First-principles data

Formula  Symmetry  Theory  Result
Ag2InGa  R3m  r2SCAN  C11 82.7 GPa; C12 71.9 GPa; C13 57.2 GPa; C33 140 GPa; C44 16.9 GPa; C14 8.4 GPa
Ti3TaC2As2  P3m1, No. 156  r2SCAN  C11 285 GPa; C12 135 GPa; C13 139 GPa; C33 341 GPa; C44 171 GPa; C14 -6.9 GPa
Zr2WPd  P4/mmm, No. 123  r2SCAN  C11 240 GPa; C12 131 GPa; C13 114 GPa; C33 216 GPa; C44 51.6 GPa; C66 49.4 GPa
Li5NI2  Immm  r2SCAN  C11 64.4 GPa; C12 17.0 GPa; C13 7.5 GPa; C22 40.6 GPa; C23 13.8 GPa; C33 41.9 GPa